Computed values

lone Ti adatom on 1.5% biaxially compressed W(110)
functional: r2SCAN+rVV10
adatom–W bond length (shortest) at the most stable site: 2.57 Å
height h at the preferred adsorption site, above the top atom of the clean surface: 2.01 Å
q_Bader at the most stable adsorption site: 0.85 e
unsigned Hirshfeld spin moment of the adatom in its ground-state adsorption site: 1.22 μ_B